DFT results

Compound & Space group & Case & Functional & Remark & Result & lab value \\
\hline
triclinic Mo3 O36 Ru1 Sc17 & P1, triclinic & - & DFT (r2SCAN) & - & largest atom-resolved magnetic moment 2.24 Bohr magnetons; magnetization 0.09 T & - \\
In3GaO6 & Ia-3 & (111) surface, slab: large & the study of adsorption in HSE06 (starting from r2SCAN's structures) & - & NH$_3$ adsorption energy (HSE06) -0.82 eV & - \\
ScZrNi & P4/mbm & - & DFT (r2SCAN) & the magnetic order is undecided & largest atom-resolved magnetic moment 0.22 Bohr magnetons; magnetization 0.16 T; abs(P(E$_F$)) 12 %; E(lowest non-FM order) − E(FM) 0.0 meV per magnetic atom & - \\
trigonal As1 Cd1 Se1 Y1 & P3m1, trigonal & - & r2SCAN+rVV10 & - & ρ 5.59 g/cm^3; E$_{hull}$ (compound itself excluded from the hull) 15 meV per atom; cohesive energy 4.13 eV/atom & - \\
triclinic Cu2 S7 Th3 & P1, triclinic & - & DFT (r2SCAN) & - & ρ 6.36 g/cm^3; E$_{hull}$ (compound itself excluded from the hull) 98 meV per atom; cohesive energy 5.58 eV/atom & - \\
LiMgAs & F-43m & (331) surface & DFT (r2SCAN) & - & γ$_{surf}$ 0.73 J/m2 & - \\
1T-GeS2 & P-3m1 & - & r2SCAN+rVV10 & - & bulk elastic modulus 42 GPa & GeS2 (amorphous): bulk modulus = 13.5 GPa \\
monoclinic Nb1 O5 P1 & P2$_1$/c, monoclinic & - & DFT (r2SCAN) & - & shear elastic modulus 50 GPa; elastic modulus 117 GPa & - \\